With PBEsol, we obtain for a copper dopant on a lithium site (next to 1 Cd, 10 Li and 3 Zn) in ordered Li3Cd0.5Zn0.5 (R-3m, rhombohedral) (sublattice concentration 1/24) a lattice constant a of 4.517 Å, a c-axis lattice parameter of 22.21 Å, a mean dopant-site bond length (CN = 14) of 2.859 Å and a relative change in mean atomic volume of -2.530 %.